Relaxed structures from a DFT study of an ordered monolayer of the aminosilane C10H16F9NSi (O-H* + R-SiMe2(NMe2) → O-SiMe2R* + HNMe2, R = 1H,1H,2H,2H-perfluorohexyl) on hydroxylated α-Al2O3(0001), with 15.3 bridging OH per nm²

They can include metastable forms, forms that only their symmetry keeps from distorting, and reference structures, such as a clean host or a free molecule. Many lattices were held, and may come from another functional. Learned potentials proposed many of the starting structures, and made any amorphous part.

A slab (35 Al, 16 C, 18 F, 33 H, 60 O and 2 Si atoms), relaxed in rev-vdW-DF2 with the first 25 atoms held:
164
Lattice="-9.881 7.7793 0 -2.6948 -7.7793 0 0 0 36" pbc="T T F"
Al -2.694 -7.779 1
Al -3.592 -3.111 1
Al -8.084 -1.556 1
Al -4.49 1.556 1
Al -8.982 3.112 1
O -5.887 -5.154 1.137
O -3.316 -4.77 1.137
O -7.807 -3.214 1.137
O -5.167 -2.522 1.137
O -2.294 -2.043 1.137
O -9.658 -0.966 1.137
O -6.786 -0.487 1.137
O -4.214 -0.102 1.137
O -1.574 0.59 1.137
O -11.277 1.069 1.137
O -8.705 1.453 1.137
O -6.065 2.146 1.137
O -10.557 3.702 1.137
O -7.684 4.181 1.137
O -9.604 6.121 1.137
Al -1.796 -5.186 2.002
Al -6.287 -3.63 2.002
Al -2.694 -0.518 2.002
Al -7.185 1.038 2.002
Al -8.084 5.705 2.002
Al -4.491 -5.703 2.304
Al -5.387 -1.038 2.3
Al -9.88 0.522 2.299
Al -6.287 3.629 2.299
Al -10.778 5.186 2.3
O -2.909 -6.155 3.3
O -4.885 -4.103 3.309
O -2.071 -3.729 3.309
O -6.562 -2.182 3.299
O -3.809 -1.496 3.308
O -1.3 -1.003 3.297
O -11.061 -0.62 3.292
O -8.306 0.071 3.297
O -5.786 0.553 3.288
O -2.978 0.93 3.296
O -10.277 2.117 3.304
O -7.474 2.486 3.304
O -4.706 3.18 3.288
O -9.202 4.733 3.301
O -6.686 5.222 3.291
Al -3.582 -3.113 4.202
Al -8.082 -1.557 4.161
Al -4.496 1.556 4.171
Al -8.983 3.115 4.199
Al -9.879 7.775 4.166
Al -1.794 -5.181 4.647
Al -6.28 -3.63 4.642
Al -2.698 -0.519 4.643
Al -7.192 1.039 4.639
Al -8.087 5.7 4.637
O -3.316 -4.537 5.503
O -7.808 -3.002 5.489
O -2.498 -2.135 5.55
O -9.475 -1.083 5.489
O -6.973 -0.608 5.47
O -4.216 0.088 5.513
O -1.378 0.486 5.487
O -11.432 0.974 5.517
O -8.723 1.677 5.537
O -5.866 2.033 5.47
O -3.372 2.51 5.482
O -10.371 3.583 5.538
O -7.872 4.072 5.505
O -9.609 6.345 5.481
O -4.979 -2.616 5.562
Al -4.487 -5.707 6.436
Al -5.423 -1.03 6.44
Al -6.276 3.609 6.418
Al -10.772 5.199 6.438
Al -9.858 0.504 6.462
Al -2.689 -7.741 6.744
Al -8.119 -1.567 6.734
Al -3.617 -3.085 6.832
Al -4.469 1.564 6.763
Al -9.006 3.118 6.825
O -4.777 -4.25 7.625
O -2.05 -3.584 7.622
O -6.594 -2.012 7.642
O -1.153 -1.068 7.624
O -11.039 -0.469 7.582
O -8.448 -0.019 7.62
O -5.675 0.457 7.564
H -7.697 0.623 7.606
O -7.417 2.635 7.58
O -3.077 -6.218 7.657
H -2.347 -5.557 7.65
H -6.816 -4.078 7.714
H -2.696 0.173 7.691
O -2.943 1.124 7.657
O -4.894 3.089 7.668
O -9.396 4.681 7.694
O -6.554 5.107 7.664
H -8.614 5.285 7.698
O -4.025 -1.625 7.93
O -10.025 2.006 7.923
H -4.586 -4.642 8.494
H -0.816 -1.32 8.5
H -10.896 -0.372 8.534
H -5.514 0.348 8.513
H -7.211 2.832 8.506
H -6.167 4.824 8.512
H -1.816 -3.484 8.556
H -6.6 -1.667 8.55
H -9.368 -0.475 9.469
Si -4.076 -1.566 9.59
Si -9.927 1.926 9.594
H -2.499 -5.531 9.989
H -5.739 -3.412 9.995
H -2.006 -0.247 9.97
H -8.382 3.863 9.96
H -1.643 -1.989 10.054
H -6.207 -0.184 10.127
H -4.731 0.851 10.121
H -4.082 -3.987 10.339
C -5.124 -0.159 10.34
C -9.855 0.123 10.253
H -7.495 2.331 10.291
H -1.6 -4.024 10.398
C -4.76 -3.122 10.408
C -2.369 -1.214 10.359
H -10.883 -0.254 10.415
C -11.453 2.654 10.423
C -8.47 2.844 10.368
F -8.041 -2.068 10.653
H -5.054 -0.294 11.432
H -8.674 2.954 11.448
H -4.907 -2.922 11.482
H -8.082 0.39 11.535
H -11.429 2.378 11.493
C -9.065 -0.11 11.553
C -8.803 -1.595 11.727
F -7.285 5.466 11.717
C -2.404 -1.184 11.894
F -0.42 0.134 11.996
F -10.083 5.705 12.119
F -5.044 3.541 12.156
H -2.823 -2.114 12.311
H -3.016 -0.348 12.267
H -9.602 0.253 12.442
C -1.019 -1.017 12.482
F -6.754 -1.523 12.935
C -8.041 -2.005 13.021
C -7.984 -3.546 13.312
F -5.648 -3.84 13.831
F -6.497 3.837 13.807
C -1.016 -0.931 14.038
F -8.641 -1.402 14.092
F -11.377 -0.018 14.117
C -6.893 -3.984 14.342
F -1.687 0.213 14.395
F -1.718 -2.006 14.524
F -4.381 2.488 14.642
F -8.947 5.611 14.616
C -9.501 6.851 14.735
F -6.988 -3.257 15.477
C -9.514 7.216 16.255
F -2.658 -7.047 16.441
F -10.97 -0.766 16.759
F -0.508 -1.342 16.93

A slab (35 Al, 16 C, 18 F, 33 H, 60 O and 2 Si atoms), relaxed in rev-vdW-DF2 with the first 25 atoms held:
164
Lattice="-9.881 7.7793 0 -2.6948 -7.7793 0 0 0 36" pbc="T T F"
Al -2.694 -7.779 1
Al -3.592 -3.111 1
Al -8.084 -1.556 1
Al -4.49 1.556 1
Al -8.982 3.112 1
O -5.887 -5.154 1.137
O -3.316 -4.77 1.137
O -7.807 -3.214 1.137
O -5.167 -2.522 1.137
O -2.294 -2.043 1.137
O -9.658 -0.966 1.137
O -6.786 -0.487 1.137
O -4.214 -0.102 1.137
O -1.574 0.59 1.137
O -11.277 1.069 1.137
O -8.705 1.453 1.137
O -6.065 2.146 1.137
O -10.557 3.702 1.137
O -7.684 4.181 1.137
O -9.604 6.121 1.137
Al -1.796 -5.186 2.002
Al -6.287 -3.63 2.002
Al -2.694 -0.518 2.002
Al -7.185 1.038 2.002
Al -8.084 5.705 2.002
Al -4.491 -5.703 2.304
Al -5.387 -1.038 2.3
Al -9.88 0.522 2.299
Al -6.287 3.629 2.299
Al -10.778 5.186 2.3
O -2.909 -6.155 3.301
O -4.885 -4.103 3.309
O -2.072 -3.729 3.309
O -6.562 -2.182 3.299
O -3.809 -1.496 3.308
O -1.3 -1.003 3.297
O -11.061 -0.62 3.291
O -8.306 0.071 3.297
O -5.786 0.553 3.289
O -2.979 0.93 3.297
O -10.277 2.117 3.304
O -7.474 2.486 3.304
O -4.706 3.18 3.288
O -9.202 4.733 3.301
O -6.686 5.222 3.291
Al -3.582 -3.113 4.202
Al -8.083 -1.557 4.161
Al -4.496 1.557 4.172
Al -8.982 3.115 4.199
Al -9.879 7.775 4.166
Al -1.794 -5.181 4.647
Al -6.28 -3.63 4.643
Al -2.698 -0.519 4.643
Al -7.192 1.039 4.64
Al -8.087 5.699 4.636
O -3.316 -4.536 5.503
O -7.808 -3.003 5.49
O -2.498 -2.135 5.55
O -9.475 -1.083 5.488
O -6.973 -0.608 5.471
O -4.216 0.088 5.513
O -1.378 0.486 5.487
O -11.432 0.974 5.517
O -8.723 1.677 5.537
O -5.867 2.033 5.471
O -3.372 2.51 5.482
O -10.372 3.583 5.538
O -7.873 4.072 5.505
O -9.609 6.345 5.481
O -4.979 -2.615 5.562
Al -4.487 -5.707 6.435
Al -5.423 -1.029 6.442
Al -6.277 3.609 6.419
Al -10.772 5.199 6.437
Al -9.858 0.504 6.461
Al -2.689 -7.742 6.744
Al -8.119 -1.567 6.734
Al -3.617 -3.084 6.832
Al -4.469 1.564 6.764
Al -9.007 3.118 6.826
H -2.348 -5.556 7.647
O -4.777 -4.25 7.625
O -2.05 -3.584 7.622
O -6.595 -2.01 7.644
O -1.151 -1.069 7.626
O -11.037 -0.47 7.579
O -8.449 -0.018 7.619
O -5.675 0.458 7.565
H -7.699 0.624 7.608
O -7.418 2.636 7.583
O -3.077 -6.218 7.655
H -6.816 -4.078 7.715
H -2.696 0.173 7.692
O -2.942 1.125 7.657
O -4.894 3.089 7.669
O -9.395 4.681 7.693
O -6.554 5.107 7.663
H -8.612 5.284 7.695
O -4.024 -1.623 7.93
O -10.029 2.007 7.921
H -4.584 -4.64 8.494
H -0.811 -1.325 8.5
H -10.884 -0.384 8.531
H -5.514 0.349 8.514
H -7.215 2.834 8.51
H -6.167 4.825 8.513
H -1.818 -3.481 8.557
H -6.6 -1.662 8.551
H -9.34 -0.453 9.482
Si -4.071 -1.559 9.59
Si -9.95 1.93 9.593
H -2.528 -5.577 9.964
H -5.743 -3.398 9.973
H -1.972 -0.271 9.965
H -8.409 3.873 9.955
H -1.651 -2.019 10.076
H -6.196 -0.171 10.142
H -4.718 0.862 10.115
H -4.096 -3.979 10.346
C -5.109 -0.146 10.342
C -9.864 0.13 10.253
H -7.529 2.34 10.304
H -1.672 -4.055 10.403
C -4.771 -3.111 10.404
C -2.361 -1.224 10.364
H -10.89 -0.269 10.377
C -11.496 2.624 10.412
C -8.503 2.858 10.372
F -8.058 -2.034 10.672
H -5.027 -0.278 11.434
H -4.939 -2.912 11.475
H -11.474 2.335 11.479
H -8.712 2.977 11.45
C -9.12 -0.097 11.58
H -8.15 0.428 11.61
C -8.831 -1.578 11.746
F -7.303 5.465 11.726
C -2.416 -1.163 11.898
F -0.255 -0.144 12.055
H -2.919 -0.245 12.24
F -5.052 3.569 12.175
F -10.262 5.421 12.185
H -2.966 -2.02 12.323
C -1.037 -1.19 12.523
H -9.703 0.239 12.453
F -6.772 -1.505 12.934
C -8.06 -1.982 13.036
C -8.003 -3.522 13.33
F -6.519 3.856 13.815
F -5.671 -3.805 13.869
F -8.644 -1.372 14.111
C -1.072 -1.089 14.078
F -8.748 5.804 14.339
C -6.92 -3.959 14.368
F -1.798 0.027 14.411
F -11.711 0.22 14.543
F -1.738 -2.192 14.555
F -4.403 2.512 14.661
C -9.578 6.78 14.808
F -7.029 -3.238 15.505
C -9.635 6.622 16.362
F -9.958 5.359 16.71
F -11.108 -0.872 16.87
F -0.656 -0.308 16.901
